Calculated properties

At the r²SCAN level, a disordered solid solution of CaSe<sub>0.75</sub>Mo<sub>0.25</sub>O<sub>4</sub> [I4<sub>1</sub>/a] shows a mean Mo–O NN distance of 1.77 angstrom and a mean Se–O NN distance of 1.65 angstrom.
According to r2SCAN+rVV10, a random alloy of Mo0.923Si0.077S2 [R3m] has a mean Mo–S NN distance of 2.41 angstrom and a mean Si–S NN distance of 2.43 angstrom.
At the r2SCAN+rVV10 level, a disordered solid solution of GaAs<sub>0.111</sub>Sb<sub>0.889</sub> [F-43m] shows a mean Ga–Sb NN distance of 2.64 angstrom and a mean Ga–As NN distance of 2.49 angstrom.
According to r²SCAN, a disordered solid solution of MgGe<sub>0.375</sub>Si<sub>0.625</sub>N<sub>2</sub> [Pna2<sub>1</sub>] has a mean Si–N NN distance of 1.75 angstrom and a mean Ge–N NN distance of 1.85 angstrom.
At the r²SCAN level, a disordered solid solution of In<sub>0.5</sub>Mn<sub>0.5</sub>Pd<sub>3</sub> [I4/mmm] shows a mean Mn–Pd NN distance of 2.78 angstrom and a mean In–Pd NN distance of 2.81 angstrom.
At the r2SCAN+rVV10 level, a disordered solid solution of V<sub>0.083</sub>Bi<sub>1.917</sub>Te<sub>3</sub> [R-3m] shows a mean Bi–Te NN distance of 3.16 angstrom and a mean V–Te NN distance of 2.85 angstrom.
At the r²SCAN level, a disordered solid solution of Ti<sub>0.762</sub>Ge<sub>0.238</sub>O<sub>2</sub> [P4<sub>2</sub>/mnm] shows a mean Ge–O NN distance of 1.90 angstrom and a mean Ti–O NN distance of 1.96 angstrom.
At the r2SCAN+rVV10 level, a disordered solid solution of GeSe<sub>0.133</sub>Te<sub>0.867</sub> [R3m] shows a mean Ge–Te NN distance of 2.81 angstrom and a mean Ge–Se NN distance of 2.63 angstrom.
At the r2SCAN+rVV10 level, a random alloy of CdGeAs1.5P0.5 [I-42d] shows a mean Cd–As NN distance of 2.63 angstrom, a mean Cd–P NN distance of 2.56 angstrom, a mean Ge–As NN distance of 2.43 angstrom and a mean Ge–P NN distance of 2.35 angstrom.
According to r²SCAN, a disordered solid solution of Mn<sub>0.125</sub>In<sub>0.875</sub>N [P6<sub>3</sub>mc] has a mean In–N NN distance of 2.16 angstrom and a mean Mn–N NN distance of 1.99 angstrom.
At the r²SCAN level, a disordered solid solution of Zr<sub>2</sub>Si<sub>0.25</sub>Ni<sub>0.75</sub> [I4/mcm] shows a mean Zr–Si NN distance of 2.80 angstrom, a mean Zr–Ni NN distance of 2.77 angstrom, an average Si–Si nearest-neighbor distance of 2.77 angstrom, a mean Si–Ni NN distance of 2.62 angstrom and an average Ni–Ni nearest-neighbor distance of 2.58 angstrom.
According to r²SCAN, a disordered solid solution of ScSi<sub>0.5</sub>Ge<sub>0.5</sub> [Cmcm] has a mean Sc–Ge NN distance of 2.85 angstrom, a mean Sc–Si NN distance of 2.83 angstrom, an average Ge–Ge nearest-neighbor distance of 2.59 angstrom, a mean Ge–Si NN distance of 2.51 angstrom and an average Si–Si nearest-neighbor distance of 2.45 angstrom.
According to r2SCAN+rVV10, a disordered solid solution of MoTe<sub>0.515</sub>S<sub>1.485</sub> [R3m] has a mean Mo–S NN distance of 2.41 angstrom and a mean Mo–Te NN distance of 2.71 angstrom.
At the r²SCAN level, a random alloy of InV0.75P0.25O4 [Cmcm] shows a mean V–O NN distance of 1.71 angstrom and a mean P–O NN distance of 1.55 angstrom.
At the r2SCAN+rVV10 level, a disordered solid solution of Hf<sub>0.05</sub>W<sub>0.95</sub>Se<sub>2</sub> [P6<sub>3</sub>/mmc] shows a mean W–Se NN distance of 2.53 angstrom and a mean Hf–Se NN distance of 2.62 angstrom.
According to r²SCAN, a disordered solid solution of La<sub>3</sub>Ir<sub>0.375</sub>Ta<sub>0.625</sub>O<sub>7</sub> [Cmcm] has a mean Ir–O NN distance of 1.98 angstrom and a mean Ta–O NN distance of 2.00 angstrom.
At the r2SCAN+U level, a disordered solid solution of LaTi<sub>0.875</sub>V<sub>0.125</sub>O<sub>3</sub> [P2<sub>1</sub>/c] shows a mean V–O NN distance of 2.10 angstrom and a mean Ti–O NN distance of 2.04 angstrom.
According to r2SCAN+rVV10, a random alloy of HfS1.481Se0.519 [P-3m1] has a mean Hf–S NN distance of 2.54 angstrom and a mean Hf–Se NN distance of 2.67 angstrom.
At the r²SCAN level, a disordered solid solution of Ho<sub>1.5</sub>Gd<sub>0.5</sub>Ti<sub>2</sub>O<sub>7</sub> [Fd-3m] shows a mean Gd–O NN distance of 2.43 angstrom and a mean Ho–O NN distance of 2.39 angstrom.
At the r²SCAN level, a disordered solid solution of Cu<sub>2</sub>Cd<sub>0.25</sub>Mn<sub>0.75</sub>SnS<sub>4</sub> [I-42m] shows a mean Cd–S NN distance of 2.53 angstrom and a mean Mn–S NN distance of 2.42 angstrom.
According to r²SCAN, a disordered solid solution of Mo<sub>0.062</sub>In<sub>0.938</sub>N [P6<sub>3</sub>mc] has a mean In–N NN distance of 2.17 angstrom and a mean Mo–N NN distance of 2.01 angstrom.
At the r²SCAN level, a disordered solid solution of Mg<sub>0.5</sub>Sc<sub>0.5</sub>Pd<sub>3</sub> [Pm-3m] shows a mean Sc–Pd NN distance of 2.80 angstrom and a mean Mg–Pd NN distance of 2.79 angstrom.
At the r2SCAN+rVV10 level, a disordered solid solution of Ba<sub>0.514</sub>Pb<sub>0.486</sub>Se [Fm-3m] shows a mean Pb–Se NN distance of 3.15 angstrom and a mean Ba–Se NN distance of 3.25 angstrom.
According to r²SCAN, a disordered solid solution of Rh<sub>0.508</sub>Au<sub>0.492</sub> [Fm-3m] has an average Au–Au nearest-neighbor distance of 2.83 angstrom, a mean Au–Rh NN distance of 2.82 angstrom and an average Rh–Rh nearest-neighbor distance of 2.74 angstrom.
At the r²SCAN level, a disordered solid solution of Zn<sub>0.75</sub>Mg<sub>0.25</sub>WO<sub>4</sub> [P2/c] shows a mean Mg–O NN distance of 2.09 angstrom and a mean Zn–O NN distance of 2.10 angstrom.
At the r²SCAN level, a random alloy of In0.667Sc5.333WO12 [R-3] shows a mean In–O NN distance of 2.18 angstrom and a mean Sc–O NN distance of 2.13 angstrom.
According to r²SCAN, a random alloy of In1.5Lu0.5O3 [Ia-3] has a mean In–O NN distance of 2.20 angstrom and a mean Lu–O NN distance of 2.22 angstrom.
At the r2SCAN+U level, a disordered solid solution of MgCr<sub>0.5</sub>Ti<sub>1.5</sub>O<sub>4</sub> [P1] shows a mean Ti–O NN distance of 2.06 angstrom and a mean Cr–O NN distance of 2.01 angstrom.
According to r²SCAN, a disordered solid solution of IrSc<sub>0.767</sub>Al<sub>0.233</sub> [Pm-3m] has a mean Ir–Al NN distance of 2.70 angstrom and a mean Ir–Sc NN distance of 2.75 angstrom.
At the r²SCAN level, a disordered solid solution of Y<sub>0.75</sub>Gd<sub>0.25</sub>TaO<sub>4</sub> [C2/c] shows a mean Gd–O NN distance of 2.39 angstrom and a mean Y–O NN distance of 2.37 angstrom.
At the r²SCAN level, a random alloy of Ba0.492Sr0.508O [Fm-3m] shows a mean Ba–O NN distance of 2.73 angstrom and a mean Sr–O NN distance of 2.63 angstrom.
At the r²SCAN level, a disordered solid solution of Si<sub>0.381</sub>Sn<sub>0.619</sub>O<sub>2</sub> [P4<sub>2</sub>/mnm] shows a mean Sn–O NN distance of 2.05 angstrom and a mean Si–O NN distance of 1.84 angstrom.